First-principles data

We ran GGA-PBE on In-site Pb (Pb_{In}) (site 3 of 3) in rhombohedral BiIn₃O₆ [R3, no. 146] (1 out of 9) and found that its unit-cell edge length a is 5.746 angstrom, its lattice constant c is 15.18 angstrom, its average of the 6 shortest interatomic distances from the doping site is 2.413 angstrom and its volumetric strain based on volume per atom is 2.337 %.
When tetragonal Ni₂Cu [I4/mmm, no. 139] is calculated with GGA-PBEsol, the unit-cell edge length a is 2.472 angstrom, the lattice constant c is 10.53 angstrom, the density is 9.335 g cm⁻³, the average nearest-neighbour interatomic distance is 2.439 angstrom and the minimum nearest-neighbour distance is 2.423 angstrom.